## Ca2Ir2Zn3 (C2/m)
r²SCAN results
intensity reflection coefficient at 450 nm: 48 %
intensity reflection coefficient at 550 nm: 56 %
intensity reflection coefficient at 633 nm: 58 %
intensity reflection coefficient at 650 nm: 58 %

## Sr$_2$ZnGa (P2$_1$/m, No. 11)
r²SCAN results
intensity reflection coefficient at 450 nm: 48 %
intensity reflection coefficient at 550 nm: 48 %
intensity reflection coefficient at 633 nm: 51 %
intensity reflection coefficient at 650 nm: 52 %

## Pt2InAl (Pmmm)
r²SCAN results
intensity reflection coefficient at 450 nm: 52 %
intensity reflection coefficient at 550 nm: 57 %
intensity reflection coefficient at 633 nm: 57 %
intensity reflection coefficient at 650 nm: 57 %

## TaMoIr6 (P4/mmm)
r²SCAN results
intensity reflection coefficient at 450 nm: 64 %
intensity reflection coefficient at 550 nm: 62 %
intensity reflection coefficient at 633 nm: 63 %
intensity reflection coefficient at 650 nm: 63 %